DFT results

| Crystal | Symmetry | Case | Method | Result | experiment |
|---|---|---|---|---|---|
| CdRhCl6 | R-3 | - | r²SCAN | density of states N(E) averaged over approximately EF ± 0.2 eV 0.762 states/eV per atom | - |
| tetragonal B2 Nb3 | P4/mbm | (001) in-plane biaxial strain of +2.4%, no out-of-plane cell relaxation | r²SCAN | density of states N(E) averaged over approximately EF ± 0.2 eV 0.268 states/eV per atom; strain energy Es 26.38 meV/atom; half-trace of the in-plane stress tensor (compression negative) 13.39 GPa | - |
| epsilon carbide (Fe₃C) | - | -0.75% isotropic strain within the (0001) plane | PBEsol | density of states N(E) averaged over approximately EF ± 0.2 eV 0.840 states/eV per atom; spin polarisation of the electronic states near the Fermi level -29.73 %; maximum site-projected spin moment 1.820 Bohr magnetons; spin-orbit-induced magnetic anisotropy energy (positive for an easy axis) 0.042 meV/atom; Ku 0.695 MJ/m³; μ_orb of the most magnetic element 0.043 Bohr magnetons | unstrained Fe3C (cementite, Pnma): magnetic anisotropy constant 0.334 MJ/m³ (magnetocrystalline anisotropy energy) |
| fluorite-type PtSn₂ | - | [110], [001] shear strain component = +6.75% | rev-vdW-DF2 | density of states N(E) averaged over approximately EF ± 0.2 eV 0.397 states/eV per atom; mean Fermi speed 8.198 10⁵ m/s; strain energy Es 7.900 meV/atom; shear stress τ 1.300 GPa | - |
| trigonal Lu3 N2 Sn2 Ti1 | P3m1 | - | rev-vdW-DF2 | density of states N(E) averaged over approximately EF ± 0.2 eV 0.428 states/eV per atom | - |
| tetragonal Hf1 Si4 Ti5 | P4/m | - | PBEsol | density of states N(E) averaged over approximately EF ± 0.2 eV 0.772 states/eV per atom | - |
| monoclinic Mn1 Ni1 Zr8 | C2/m | uniaxial strain ∥ [010]: -0.75% | LDA | density of states N(E) averaged over approximately EF ± 0.2 eV 1.232 states/eV per atom | - |
| rhombohedral C5 Nb4 Si1 | R3m | using the Ge₄SiC₅ cell parameters | optB88-vdW | density of states N(E) averaged over approximately EF ± 0.2 eV 0.591 states/eV per atom | - |
| rhombohedral Pt2 S3 | R3̄m | at a pressure of 4.5 GPa | rev-vdW-DF2 | density of states N(E) averaged over approximately EF ± 0.2 eV 0.253 states/eV per atom | - |
| orthorhombic Ag1 Zn5 | Cmmm | +2.4% isotropic strain within the (001) plane | PBEsol | density of states N(E) averaged over approximately EF ± 0.2 eV 0.282 states/eV per atom; half-trace of the in-plane stress tensor (compression negative) 1.592 GPa | - |
| tetragonal Co1 In1 Ru1 V1 | P4mm | - | AM05 | density of states N(E) averaged over approximately EF ± 0.2 eV 0.885 states/eV per atom; mean Fermi speed 1.358 10⁵ m/s; spin polarisation of the electronic states near the Fermi level 44.24 %; maximum site-projected spin moment 0.907 Bohr magnetons | - |
| NbRh2 | Fd-3m | on the lattice of NbCo2 | HSE06 | density of states N(E) averaged over approximately EF ± 0.2 eV 0.802 states/eV per atom; polycrystalline shear modulus in the Voigt-Reuss-Hill approximation 210.2 GPa; VRH Young's modulus 568.5 GPa; C11 849.2 GPa; C12 536.9 GPa; C44 256.5 GPa | - |